According to DFT-PBE, a sheet of ZrTiTe4 has a mean distance to the nearest neighbour of 2.822 Å, a height between the outermost atoms of 3.595 Å, a lattice constant a of 3.857 Å, a lattice constant b of 6.732 Å and a mean distance from Te to its 3 nearest neighbours of 2.851 Å.
According to HSE06@PBE, the Al4As3Sb (010) surface (#8) (8.2 Å thick film) has an electron affinity of 3.90 eV.
According to DFT (LDA), the (11-20) surface of HgZnSeTe (R3m) (8.6 Å film) (remark: doubtful: it includes the strain energy of another functional's geometry) has a surface energy of 0.35 J/m2.
According to MACE-MPA-0 (machine-learned potential), rhombohedral BiAlO3 has a volume of 11.6 Å³/atom.
At the DFT-PBEsol level, CoPt2Ni2 (#44) shows a magnetic moment of 0.79 μB/atom.
According to r2SCAN+D3(BJ)-ATM, Al_Be in anti-bixbyite Be3P2 (1 in every 24 substituted) (remark: doubtful) has a substitution energy of 1.31 eV.
At the rev-vdW-DF2 level, the Li3Al2 (10-11) surface (#166) (11.1 Å thick film) shows a density of states within about 0.2 eV of the Fermi level of 0.311 states/eV per atom.
At the DFT-PBE level, the (11-20) surface of Pb3S2Se (P-3m1) (6.3 Å film) shows a work function of 4.22 eV.